DFT results

clean copper (111) surface, reaction Hf(NMe2)4 → C8H23HfN4* + H* (by C-H scission; Hf(NMe2)4 = tetrakis(dimethylamido)hafnium) at a full inhibitor layer of iodoethane (bound by EtI → C2H5* + I*; 2.7 per nm²), 1.48 nm² surface unit cell, gas-phase pressure of 10 Pa by transition-state theory on r2SCAN+rVV10 (remark: not checked against measurements; a product has no bond to the surface, and might desorb; the inhibitors move aside, over an unknown barrier; with estimated vibrations) → base-10 logarithm of the reverse rate coefficient in s⁻¹ at 250 °C 12.2
tetragonal hafnia (HfO₂) (#137), substitutional Na impurity at the Hf site (Na_Hf) by HSE06 (remark: this charge state isn't settled) → closest sodium–oxygen distance, charge state -1 2.25 Å, sodium displacement from the lattice site in the -1 charge state 0.09 Å, closest sodium–oxygen distance, charge state -3 2.30 Å, sodium displacement from the lattice site in the -3 charge state 0.00 Å
silicon-doped HfO₂ in the polar Pca2_1 phase, Si on 3.12% of cation sites, stress-free, Hf₃₁SiO₆₄ SQS supercell, one configuration by r2SCAN (remark: not checked against measurements) → computed VBM–CBM gap (counting any defect levels) 4.93 eV
clean Cu(111) vs. amorphous Ta₂O₅ with 4.7 OH/nm², initial uptake of HfCl4 after the inhibitor butylphosphonic acid (100 Pa; a layer with a one-molecule gap in each cell wherever it stays), partial pressure of the precursor: 10 Pa by transition-state theory on rev-vdW-DF2//r2SCAN+rVV10 (no better than guessing on published processes) (remark: this method missed its lab check on sticking probabilities; first steps on ideal surfaces, not a film's selectivity; one patch of a glass that a learned potential made; the slab has a lower form; this approach missed its lab check on selectivity; uptake on Cu(111) is rough; uptake on Ta2O5 is rough) → log10[uptake rate on Cu(111) / uptake rate on Ta₂O₅] at 150 °C -13.9, log10[uptake rate on Cu(111) / uptake rate on Ta₂O₅] at 250 °C -12.1, log10[uptake rate on Cu(111) / uptake rate on Ta₂O₅] at 350 °C -10.8
Si-Si cleavage reaction between F⁻(aq) and the Si(SiH₃)₂(OH)-SiH₃ cluster model of silicon, 1 M etchant, 2 more waters treated explicitly, associative channel by PBE0-D3(BJ)/SMD//B3LYP-D4 (remark: this method missed its lab check) → maximum Gibbs energy rise from the reactants or any minimum to a later transition state at 25 °C 55.5 kJ mol⁻¹, log₁₀(k_TST/s⁻¹) per bond (25 °C, [etchant] = 1 M) 3.1
tetragonal YPt₂Si₂ (#139), r2SCAN lattice parameters and atomic positions by r2SCAN with spin–orbit coupling → specific Sharvin conductance, (001) plane 0.666 ×10¹⁵ S/m², specific Sharvin conductance, (100) plane 0.568 ×10¹⁵ S/m², specific Sharvin conductance, (110) plane 0.568 ×10¹⁵ S/m², specific Sharvin conductance, (101) plane 0.601 ×10¹⁵ S/m², specific Sharvin conductance, (111) plane 0.586 ×10¹⁵ S/m²
bare Pd(111), Si atom (in C3H9Si; bonded to 3 C, and to Pd of the surface) of the adsorbed product of the step SiMe3(NMe2) → SiMe3* + NMe2*, coverage 0.95 per nm² by r2SCAN on r2SCAN+rVV10 geometries (remark: the product may have lower forms) → Bader charge on Si in the ground state 2.54 e, Si Bader charge (core-hole state, incl. hole charge) 1.46 e, Bader electrons gained by the adsorbate upon core-hole creation (overestimates the charge transfer) 1.10
monoclinic IGZO (InGaZnO₄) (#10), substitutional P impurity at the O site (P_O), ordered rows of Ga and Zn, defect charge +1, C1 (pseudo-Cs) symmetry by RPBE at r2SCAN's lattice (remark: the structure may be metastable in r2SCAN) → d(P–O) at the defect 1.722 Å